{"compound": "amorphous HfO2 with 6.7 F per nm²", "system": "Cl atom (bonded to Zr, and to Hf of the surface; one of 2 alike) of intact adsorbed ZrCl4, coverage 0.84 per nm²", "method": "PBEsol ΔSCF on r2SCAN+rVV10 geometries", "remark": "its lab check passed, but had no case like this; one small patch, and a learned potential made the glass; the surface is metastable, as it has a lower form; a bond of the surface opens", "Cl 2p3/2 core ionization energy (relative to the vacuum level of the surface with no adsorbate, calibrated using one experimental peak) [eV]": 204.88}
{"compound": "bare (100) face of TiN", "system": "Cl atom (bonded to Mo, and to Ti of the surface; one of 3 alike) of intact adsorbed MoOCl4, at a coverage of 0.86/nm²", "method": "r2SCAN ΔSCF on r2SCAN+rVV10 geometries", "remark": "its lab check passed, but had no case like this; partly dissociated, with a bond stretched by over 18%; may be in another magnetic state; may include a change of magnetic state", "Cl 2p3/2 core-level binding energy relative to E_F (calibrated against one experimental peak) [eV]": 198.29}